Calculations on Hg3Ga2Br8 in P-1 with GLLB-SC yield a calculated ΔE_g (smallest vertical gap minus band gap, GLLB-SC) of 0.10 eV. Calculations on BeLiN in #14 with GLLB-SC yield a calculated ΔE_g (smallest vertical gap minus band gap, GLLB-SC) of 0.15 eV.